DFT results

α-cristobalite SiO2(101) with 4.9 × 10¹⁴ F atoms per cm², ligand transfer F* + HfCl4 → Cl* + HfFCl3, which hands Cl to a top Si atom (originally bonded to 3 O and 1 F), in-plane supercell area: 1.63 nm2 by RPBE//r²SCAN+rVV10 (remark: not checked against measurements) => adsorption energy before reaction (negative if bound) 0.31 eV, energy of reaction between the separated reactants and the separated products 0.28 eV, energy of the adsorbed product state with respect to the separated reactants 0.64 eV, desorption energy of the gaseous reaction product -0.36 eV